| Crystal | Case | Functional | Remark | Result |
|---|---|---|---|---|
| aqueous cleavage of the Si-O bond of Si(OH)3-OGe(OH)3 (a cluster model of SiGe's oxide) by water (helped by H3PO4) | 3 additional explicit H₂O, etchant at 1 mol L⁻¹, associative reaction path | r²SCAN-D4/SMD//B3LYP-D4 | this method missed its lab check | Gibbs energy of activation at 25 °C taken as the largest increase from the reactants or any preceding minimum 67.0 kJ/mol; log10(k_Eyring/s⁻¹) per bond at 25 °C with 1 mol/L etchant 1.1 |
| cleavage of the Si–O bond by HF in water for the Si(OSiH₃)(OH)₂-OSiH₃ cluster model of SiO₂ | no further explicit waters, etchant at 1 mol/L, associative path | ωB97M-V/C-PCM//B3LYP-D4 | this method missed its lab check | Gibbs energy of activation at 25 °C taken as the largest increase from the reactants or any preceding minimum 104.7 kJ/mol; log10(k_Eyring/s⁻¹) per bond at 25 °C with 1 mol/L etchant -5.5 |
| water-induced Si–Si bond scission in the SiH(SiH₃)(OH)-SiH₃ cluster model of silicon in aqueous solution | model with 3 extra explicit waters, reacting associatively in pure water | DLPNO-CCSD(T)/CBS//B3LYP-D4 plus ωB97M-V/SMD solvation | this method missed its lab check | Gibbs energy of activation at 25 °C taken as the largest increase from the reactants or any preceding minimum 114.3 kJ/mol; log10(k_Eyring/s⁻¹) per bond at 25 °C in pure water -7.2 |
| the aqueous cleavage of the Si-O bond of Si(OH)3-OB(OH)3⁻ (a cluster model of borosilicate glass) by HF | 3 further explicit waters, etchant at 1 mol/L, an alternative to the lowest path found, associative path | ωB97M-V/SMD//B3LYP-D4 | this method missed its lab check | Gibbs energy of activation at 25 °C taken as the largest increase from the reactants or any preceding minimum 63.8 kJ/mol |
| aqueous cleavage of the Si-O bond of Si(C2H5)(OH)2-OSiH3 (a cluster model of a low-k film or a silane's monolayer) by H3PO4 | 3 additional explicit water molecules, 1 M etchant, associative pathway, not the lowest path found | r²SCAN-D4/SMD//B3LYP-D4 | this method missed its lab check | Gibbs energy of activation at 25 °C taken as the largest increase from the reactants or any preceding minimum 74.5 kJ/mol |
| hydrolysis of the Si-H bond of Si(GeH₃)₂(OH)-H (SiGe cluster model) in water | pure water, 3 explicit water molecules added, direct adduct-free alternative to the lowest pathway identified | PBE0-D3(BJ)/SMD//B3LYP-D4 | this method missed its lab check | Gibbs energy of activation at 25 °C taken as the largest increase from the reactants or any preceding minimum 99.5 kJ/mol |
| the aqueous cleavage of the Si-N bond of Si(NH2)3-NHSiH3 (a cluster model of silicon nitride) by acid hydrolysis with H3O⁺ | 3 further explicit waters, etchant at 1 mol/L, associative path | LC-ωPBE-D3(BJ)/SMD//B3LYP-D4 | this method missed its lab check; probably overstates the barrier, as another protonated group would leave first; another path, with a much lower barrier, may be taken instead; ωB97M-V's Si-N barriers are far below those from measured etch rates | Gibbs energy of activation at 25 °C taken as the largest increase from the reactants or any preceding minimum 56.6 kJ/mol; log10(k_Eyring/s⁻¹) per bond at 25 °C with 1 mol/L etchant 2.9 |
| the aqueous oxidation of the Si-Si bond of SiH2-SiH2 in the ring SiH2(SiH2)3 (a cluster model of amorphous silicon) by HO2⁻ | 3 further explicit waters, etchant at 1 mol/L, a second alternative to the lowest path found, multistep oxidation | DLPNO-CCSD(T)/CBS//B3LYP-D4 plus ωB97M-V/SMD solvation | this method missed its lab check | Gibbs energy of activation at 25 °C taken as the largest increase from the reactants or any preceding minimum 33.8 kJ/mol |
| Ge–H bond cleavage in the germanium cluster model GeH₂(GeH₃)-H by OH⁻ in aqueous solution | 3 extra explicit H2O, [etchant] = 1 M, direct route, no adduct | r²SCAN-D4/SMD//B3LYP-D4 | this method missed its lab check; rough, as its top isn't a saddle; ωB97M-V's barriers for Ge and SiGe are far above those from measured etch rates | Gibbs energy of activation at 25 °C taken as the largest increase from the reactants or any preceding minimum 126.9 kJ/mol; log10(k_Eyring/s⁻¹) per bond at 25 °C with 1 mol/L etchant -9.4 |
| Si–N bond cleavage in Si(OH)₃-N(CH₃)₂ (a cluster model of SiCN) by F⁻ in aqueous solution | 3 additional explicit H₂O, etchant at 1 mol L⁻¹, associative reaction path | PBE0-D3(BJ)/SMD//B3LYP-D4 | this method missed its lab check; ωB97M-V's Si-N barriers are far below those from measured etch rates | Gibbs energy of activation at 25 °C taken as the largest increase from the reactants or any preceding minimum 54.4 kJ/mol; log10(k_Eyring/s⁻¹) per bond at 25 °C with 1 mol/L etchant 3.3 |
| hydrolysis of the Ge–Si bond in the SiGe cluster model GeHF₂-SiH₃ by H2O in aqueous solution | associative reaction in pure water with 3 more waters included explicitly, alternative to the lowest route found | ωB97M-V/C-PCM//B3LYP-D4 | this method missed its lab check; rough, as a constrained structure stands in for a saddle; ωB97M-V's barriers for Ge and SiGe are far above those from measured etch rates | Gibbs energy of activation at 25 °C taken as the largest increase from the reactants or any preceding minimum 190.0 kJ/mol |
| Si–Si oxidation reaction between the HO₂⁻ anion and the Si(SiH₃)₂(OH)–SiH₃ molecular cluster model of silicon in water | no further explicit waters, etchant at 1 mol/L, an alternative to the lowest path found, multistep oxidation | DLPNO-CCSD(T)/CBS//B3LYP-D4 plus ωB97M-V/SMD solvation | this method missed its lab check; rough, as a constrained structure stands in for a saddle; with so few waters the separated reactants lie too high, so the etchant seems too reactive | Gibbs energy of activation at 25 °C taken as the largest increase from the reactants or any preceding minimum 47.0 kJ/mol |
| hydrolysis of the Si–Ge bond in the SiGe cluster model SiH₂F-GeH₃ by H2O in aqueous solution | model with 3 extra explicit waters, reacting associatively in pure water | ωB97M-V/C-PCM//B3LYP-D4 | this method missed its lab check; ωB97M-V's barriers for Ge and SiGe are far above those from measured etch rates | Gibbs energy of activation at 25 °C taken as the largest increase from the reactants or any preceding minimum 79.3 kJ/mol; log10(k_Eyring/s⁻¹) per bond at 25 °C in pure water -1.1 |
| aqueous-phase scission of the Si-C linkage by F⁻ in the SiF₃-CH₃ cluster representing a low-κ organosilicate dielectric | 4 additional explicit water molecules, 1 M etchant, associative pathway, not the lowest path found | r²SCAN-D4/SMD//B3LYP-D4 | this method missed its lab check; a structure keeps a stray imaginary mode | Gibbs energy of activation at 25 °C taken as the largest increase from the reactants or any preceding minimum 123.5 kJ/mol |
| solution-phase Si-Si bond oxidation of Si(SiH₃)F₂-SiH₃ (Si cluster model, oxidizer: Cl₂, solvent: water) | 1 M etchant, +3 explicit H2O, multi-step oxidation | ωB97M-V/C-PCM//B3LYP-D4 | this method missed its lab check | Gibbs energy of activation at 25 °C taken as the largest increase from the reactants or any preceding minimum 77.6 kJ/mol; log10(k_Eyring/s⁻¹) per bond at 25 °C with 1 mol/L etchant -0.8 |
| aqueous oxidation of the Si-Sb bond of SiH2(OH)-SbH2 (a cluster model of antimony-doped silicon) by H2O2 | 3 additional explicit water molecules, 1 M etchant, single-step oxidation, alternative to the lowest pathway found | r²SCAN-D4/SMD//B3LYP-D4 | this method missed its lab check | Gibbs energy of activation at 25 °C taken as the largest increase from the reactants or any preceding minimum 53.1 kJ/mol |
| cleavage of the Si–O bond in Si(OH)₂F-OH by aqueous H₃PO₄ | 3 additional explicit H₂O, etchant at 1 mol L⁻¹, associative reaction path | ωB97M-V/C-PCM//B3LYP-D4 | this method missed its lab check | Gibbs energy of activation at 25 °C taken as the largest increase from the reactants or any preceding minimum 38.8 kJ/mol; log10(k_Eyring/s⁻¹) per bond at 25 °C with 1 mol/L etchant 6.0 |
| aqueous-phase scission of the silicon–oxygen bond in Si(OH)₃-OSi(OH)₃ (a molecular model for SiO₂) by the HF₂⁻ ion | 4 additional explicit water molecules, 1 M etchant, associative pathway, not the lowest path found | PBE0-D3(BJ)/SMD//B3LYP-D4 | this method missed its lab check | Gibbs energy of activation at 25 °C taken as the largest increase from the reactants or any preceding minimum 49.0 kJ/mol |
| wet-etch step in which liquid water breaks the Si-C bond of Si(OH)₂F-CH₂SiH₃ (cluster model for SiC or SiCO) | model with 3 extra explicit waters, reacting associatively in pure water | ωB97M-V/C-PCM//B3LYP-D4 | this method missed its lab check | Gibbs energy of activation at 25 °C taken as the largest increase from the reactants or any preceding minimum 176.5 kJ/mol; log10(k_Eyring/s⁻¹) per bond at 25 °C in pure water -18.1 |
| the aqueous cleavage of the Si-H bond of Si(SiH3)2(OH)-H (a cluster model of silicon) by water | 3 further explicit waters, in pure water, associative path | PBE0-D3(BJ)/SMD//B3LYP-D4 | this method missed its lab check | Gibbs energy of activation at 25 °C taken as the largest increase from the reactants or any preceding minimum 89.5 kJ/mol; log10(k_Eyring/s⁻¹) per bond at 25 °C in pure water -2.9 |
| the aqueous cleavage of the Si-Cl bond of SiCl2(OH)-Cl by water | 3 further explicit waters, in pure water, associative path | DLPNO-CCSD(T)/CBS//B3LYP-D4 plus ωB97M-V/SMD solvation | this method missed its lab check | Gibbs energy of activation at 25 °C taken as the largest increase from the reactants or any preceding minimum 39.2 kJ/mol; log10(k_Eyring/s⁻¹) per bond at 25 °C in pure water 5.9 |
| cleavage of the Ga–As bond by HBr in water for the Ga(OH)₂(H₂O)-AsH₂ cluster model of GaAs | pathway with the new ligand coordinating to the metal first, 3 additional explicit waters, preformed etchant complex at 1 mol/L | DLPNO-CCSD(T)/CBS//B3LYP-D4 plus ωB97M-V/SMD solvation | this method missed its lab check; the metal has fewer neighbors than in many solids, so may react far more easily than its film; the metal may hold too few waters; ωB97M-V's barriers on metals are below measured ones | Gibbs energy of activation at 25 °C taken as the largest increase from the reactants or any preceding minimum 84.8 kJ/mol; log10(k_Eyring/s⁻¹) per bond at 25 °C with 1 mol/L pre-associated etchant -2.1 |
| reaction in which peracetic acid oxidizes the Ge–Si bond of the SiGe model cluster GeHF₂–SiH₃ in water | 1 M etchant, +3 explicit H2O, multi-step oxidation | ωB97M-V/C-PCM//B3LYP-D4 | this method missed its lab check; ωB97M-V's barriers for Ge and SiGe are far above those from measured etch rates | Gibbs energy of activation at 25 °C taken as the largest increase from the reactants or any preceding minimum 86.9 kJ/mol; log10(k_Eyring/s⁻¹) per bond at 25 °C with 1 mol/L etchant -2.4 |
| aqueous cleavage of the Ge-Si bond of Ge(OSiH3)2(SiH3)-SiH3 (a cluster model of SiGe under its native oxide) by water | extra explicit H2O: 3, medium: pure water, mechanism: direct with no adduct | PBE0-D3(BJ)/SMD//B3LYP-D4 | this method missed its lab check; ωB97M-V's barriers for Ge and SiGe are far above those from measured etch rates | Gibbs energy of activation at 25 °C taken as the largest increase from the reactants or any preceding minimum 150.5 kJ/mol; log10(k_Eyring/s⁻¹) per bond at 25 °C in pure water -13.6 |
| Si–Si oxidation reaction between the HO₂⁻ anion and the SiH(SiH₃)F–SiH₃ molecular cluster model of silicon in water | 3 extra explicit H2O, [etchant] = 1 M, multistep oxidation, not the lowest path found | PBE0-D3(BJ)/SMD//B3LYP-D4 | this method missed its lab check; rough, as a constrained structure stands in for a saddle | Gibbs energy of activation at 25 °C taken as the largest increase from the reactants or any preceding minimum 44.7 kJ/mol |
| the aqueous cleavage of the Al-O bond of Al(OH)F(H2O)-OAl(OH)2(H2O) (a cluster model of Al2O3) by HF with H3O⁺ | 3 further explicit waters, etchant at 1 mol/L, its parts already together, a path on which the metal first binds the new group | LC-ωPBE-D3(BJ)/SMD//B3LYP-D4 | this method missed its lab check; the metal has fewer neighbors than in many solids, so may react far more easily than its film; the metal may hold too few waters; ωB97M-V's barriers on metals are below measured ones; forms with a further bridge, which can be much lower, were left out | Gibbs energy of activation at 25 °C taken as the largest increase from the reactants or any preceding minimum 52.7 kJ/mol; log10(k_Eyring/s⁻¹) per bond at 25 °C with 1 mol/L pre-associated etchant 3.6 |
| acid hydrolysis of the Si–O bond in the SiO₂ cluster model Si(OH)₂F-OSi(OH)₃ by aqueous H₃O⁺ | 3 additional explicit water molecules, 1 M etchant, associative pathway, not the lowest path found | ωB97M-V/SMD//B3LYP-D4 | this method missed its lab check; probably too high, as the hydronium must stay beside the bond | Gibbs energy of activation at 25 °C taken as the largest increase from the reactants or any preceding minimum 80.8 kJ/mol |
| Y–O bond cleavage in YCl₂(H₂O)-OY(OH)₂(H₂O) (a cluster model of Y₂O₃) by H₂O₂ in aqueous solution with the reagent's O–O bond left intact | +3 explicit H₂O, c(etchant) = 1 mol/L, metal first coordinates the entering group, alternative to the most favorable path found | r²SCAN-D4/SMD//B3LYP-D4 | this method missed its lab check; rough, as a constrained structure stands in for a saddle; the metal has fewer neighbors than in many solids, so may react far more easily than its film; the metal may hold too few waters; ωB97M-V's barriers on metals are below measured ones; forms with a further bridge, which can be much lower, were left out | Gibbs energy of activation at 25 °C taken as the largest increase from the reactants or any preceding minimum 41.8 kJ/mol |
| the aqueous cleavage of the Si-O bond of Si(OH)F2-OSiH3 (a cluster model of SiO2) by HO2⁻ (keeping its O-O bond) | 3 further explicit waters, etchant at 1 mol/L, an alternative to the lowest path found, associative path | PBE0-D3(BJ)/SMD//B3LYP-D4 | this method missed its lab check | Gibbs energy of activation at 25 °C taken as the largest increase from the reactants or any preceding minimum 75.2 kJ/mol |
| aqueous oxidation of the Si-H bond of Si(SiH3)3-H (a cluster model of silicon) by H2O2 with H3O⁺ | concerted oxidation pathway, 3 extra explicit waters, 1 mol L⁻¹ pre-associated etchant | PBE0-D3(BJ)/SMD//B3LYP-D4 | this method missed its lab check | Gibbs energy of activation at 25 °C taken as the largest increase from the reactants or any preceding minimum 115.2 kJ/mol; log10(k_Eyring/s⁻¹) per bond at 25 °C with 1 mol/L pre-associated etchant -7.4 |
| aqueous oxidation of the Si-H bond of Si(OSiH3)(SiH3)2-H (a cluster model of silicon's native oxide) by peracetic acid | 3 additional explicit water molecules, 1 M etchant, single-step oxidation, alternative to the lowest pathway found | ωB97M-V/C-PCM//B3LYP-D4 | this method missed its lab check; probably too high, as this functional overestimates saddles with a long O-O bond | Gibbs energy of activation at 25 °C taken as the largest increase from the reactants or any preceding minimum 145.6 kJ/mol |
| water-induced Si–Si bond scission in the Si(SiH₃)₂(OH)-SiH₃ cluster model of silicon in aqueous solution | no further explicit waters, etchant at 1 mol/L, direct path with no adduct | ωB97M-V/C-PCM//B3LYP-D4 | this method missed its lab check | Gibbs energy of activation at 25 °C taken as the largest increase from the reactants or any preceding minimum 149.4 kJ/mol; log10(k_Eyring/s⁻¹) per bond at 25 °C in pure water -13.4 |